Calculated properties

With r2SCAN, we obtain for the Σ9 (552)/(-1-12)[1-10] asymmetric tilt grain boundary in bcc Fe (remark: r2SCAN probably overstates its magnetism) a nearest-neighbor Fe-Fe distance of 2.26 Å.